Compound & System & Method & Result \\
\hline
[WF$_{2}$(OH)$_{2}$(H$_{2}$O)$_{2}$](aq) & distorted octahedron, S = 1 & ωB97M-V/SMD//B3LYP-D4 with no outer waters & HOMO energy -7.375 eV; LUMO energy (may be a diffuse state) 0.611 eV; continuum solvation energy -208.0 kJ/mol; dipole moment 16.77 D \\
aqueous [Mo(SO4)(H2O)5]⁺ & octahedral, quartet, ligand bound by 1 sulfuryl O; ligand, in any protonation state: sulfate & ωB97M-V/SMD//B3LYP-D4 with no outer waters & HOMO energy -9.009 eV; LUMO energy (may be a diffuse state) 0.376 eV; continuum solvation energy -612.5 kJ/mol; dipole moment (about the center of mass) 32.21 D \\
[NbO(C$_{2}$H$_{3}$O$_{2}$)(C$_{2}$H$_{4}$O$_{2}$)(OH)$_{2}$(H$_{2}$O)](aq) & distorted octahedral, singlet, ligand bound by 2 carboxyl O, protonated at carboxyl O; ligand, in any protonation state: acetate & ωB97M-V/SMD//B3LYP-D4 with no outer waters & HOMO energy -10.804 eV; LUMO energy (may be a diffuse state) 0.679 eV; continuum solvation energy -104.5 kJ/mol; dipole moment 5.82 D \\
Zn(C$_{4}$H$_{13}$N$_{3}$)(H$_{2}$O)$_{3}$²⁺ (aq) & octahedral, singlet, ligand bound by 3 amine N; ligand, in any protonation state: diethylenetriamine & ωB97M-V/SMD//B3LYP-D4 with no outer waters & HOMO energy -9.640 eV; LUMO energy (may be a diffuse state) 0.405 eV; continuum solvation energy -804.6 kJ/mol; dipole moment (about the center of mass) 6.65 D \\
[WO$_{2}$(C$_{3}$H$_{2}$O$_{4}$)$_{2}$]²⁻ dissolved in water & distorted octahedral, singlet, ligand bound by 4 carboxyl O; ligand, in any protonation state: malonate & ωB97M-V/SMD//B3LYP-D4 with no outer waters & HOMO energy -10.083 eV; LUMO energy (may be a diffuse state) 0.517 eV; continuum solvation energy -687.8 kJ/mol; dipole moment (about the center of mass) 0.54 D \\